Computed values

At the HSE06 level, the orthorhombic Sn2Cu (001) surface [Pnma] (17.6 Å thin film) shows a workfunction of 4.48 eV.
According to PBEsol, antimony on the selenium site in rhombohedral Cd2Pb2S3Se [R-3m] (1/4 substitution) has a ΔE_sub of 2.08 eV.
At the PBEsol level, tin on the arsenic site in hexagonal NaRb2As [P63/mmc] (1/8 substitution) shows a ΔE_sub of 1.27 eV.
According to SevenNet-l3i5 (machine-learned potential), TiNb2Mo6 [P-1] (remark: without LO-TO splitting) has a top zone-centre optical mode of 239 cm-1.
According to optPBE-vdW, monoclinic InSc2Cu3O6 [C2/m] has a mean atomic volume of 13.6 Å3/atom.
At the HISS level, kaliochalcite (KH3Cu2S2O10) shows a calculated electronic gap between occupied and empty levels of 5.050 eV and a maximum site-projected spin moment of 0.824 μ_B.
According to BEEF-vdW, oxygen on the hydrogen site in cubic NiLiH3 [Pm-3m] (1/24 substitution) has a density of electronic states g(E) within roughly 0.4 eV on either side of the Fermi level of 0.167 states/eV per atom.
According to HSE06, zirconium on the magnesium site in AlB2-type magnesium diboride (with 4.17% zirconium) has a density of electronic states g(E) within roughly 0.4 eV on either side of the Fermi level of 0.175 states/eV per atom.
At the LDA level, rhombohedral Al4Pt2Ru [R-3m] shows a density of electronic states g(E) within roughly 0.2 eV on either side of the Fermi level of 0.266 states/eV per atom.
At the PBEsol level, the tetragonal Al2PAs (110) surface [I-42d] (3.9 Å thin film) shows an electron affinity (EA) of 3.83 eV.
According to r²SCAN, tetragonal Ga2NiRuLa [P4/nmm] has a heat of formation of -0.53 eV atom⁻¹.
According to PBEsol, a neutral Au vacancy in YAuBi2 [C2/m] (32-atom cell) has a density of electronic states g(E) within roughly 0.4 eV on either side of the Fermi level of 0.465 states/eV per atom.
At the r²SCAN level, iron on the nickel site in tetragonal NiRu2Sc3 [P4/mmm] (1/4 substitution) shows a density of electronic states g(E) within roughly 0.4 eV on either side of the Fermi level of 0.482 states/eV per atom, a spin polarisation of the electronic states near the Fermi level of -7.50 %, a net spin magnetization integrated over the cell of 2.5 μ_B and a maximum site-projected spin moment of 2.857 μ_B.
At the PBEsol level, cubic AgSrBa3 [Pm-3m] shows a bulk elastic modulus of 15 GPa.
According to r²SCAN, magnesium on the iridium site in trigonal IrGe4 [P3121] (1/6 substitution) has a ΔE_sub of 2.91 eV.
At the BEEF-vdW level, Al substituting for B in Sr2Pt6BSb [R-3m] (1 in 4) shows a density of electronic states g(E) within roughly 0.4 eV on either side of the Fermi level of 0.432 states/eV per atom.
At the LDA level, tetragonal Al6Cu4AuPd [I4/mmm] (remark: doubtful) shows a density of electronic states g(E) within roughly 0.4 eV on either side of the Fermi level of 0.234 states/eV per atom.
According to BLYP, orthorhombic Ga2Zn6Mg [Immm] (remark: doubtful: it includes the strain energy of another functional's geometry) has a heat of formation of 0.07 eV atom⁻¹.
According to r²SCAN, the rhombohedral Cr6Ta7 (10-11) surface [R-3m] (12.6 Å thin film) has a surface formation energy of 3.24 J/m².
According to r²SCAN, a neutral In vacancy in Ti3In [Fm-3m] (32-atom cell, Ti-rich) (remark: doubtful) has a defect formation energy of 1.86 eV.
According to HSE06, the monoclinic Pb4SSeTe2 (010) surface [C2/m] (6.6 Å thin film) has a VBM depth below vacuum of 4.63 eV.
At the r²SCAN level, vanadium on the titanium site (site 4 of 4) in monoclinic Ti7HfN8 [C2/m] (1/21 substitution) shows a cell parameter a of 6.040 Å, a b-axis length of 8.533 Å, a lattice parameter c of 6.055 Å, an average distance from the impurity site to the 6 nearest atoms of 2.133 Å and a volume change per atom of -0.338 %.
According to rMS-RPBEl, the (010) surface of In4AlP2As3 [Cm] (8.4 Å film) (remark: doubtful: it includes the strain energy of another functional's geometry) has a surface formation energy of 0.49 J/m².
According to PBEsol, a neutral tantalum-on-cobalt antisite in tetragonal CoTa2Ti2 [I4/mmm] (25-atom simulation cell) has a density of electronic states g(E) within roughly 0.4 eV on either side of the Fermi level of 1.106 states/eV per atom, a net spin magnetization integrated over the cell of 0.000 μ_B and a maximum site-projected spin moment of 0.000 μ_B.
According to r2SCAN+SOC, tetragonal RuNb4Ta5 [P4/mmm] (remark: doubtful: it includes the strain energy of another functional's geometry) has a heat of formation of -0.12 eV atom⁻¹.
According to PBEsol+DMFT, the (100) surface of BaRu2O6 [Pbam] (6.0 Å film) has a largest local d moment surviving at long times in the paramagnet of 0.495 μ_B, a highest instantaneous on-site magnetic moment of the d electrons of 1.725 μ_B and a quasiparticle mass renormalization of 1.434.
At the PBEsol level, monoclinic Sn3AuSb [P21/c] shows a mean atomic volume of 26.7 Å3/atom.
At the MACE-MPA-0 (machine-learned potential) level, aluminum on the gallium site in hexagonal GaFe3Ta2 [P63/mmc] (1/6 substitution) shows a ΔE_sub of -0.32 eV.
According to OFR2, a neutral interstitial oxygen atom in tetragonal InTi2Hf [P4/mmm] (32-atom simulation cell) has a density of electronic states g(E) within roughly 0.4 eV on either side of the Fermi level of 1.136 states/eV per atom.
At the MS-B86bl level, the (100) surface of Au4InSnSb2 [I4/mmm] (14.1 Å film) (remark: doubtful) shows a density of electronic states g(E) within roughly 0.2 eV on either side of the Fermi level of 0.482 states/eV per atom.
At the PBEsol level, Cu substituting for Zn in AgZnBi [C2/m] (1 in 8) shows a ΔE_sub of 0.15 eV.
According to r²SCAN, orthorhombic HfZn2O4 [Pbam] has a mean atomic volume of 11.7 Å3/atom.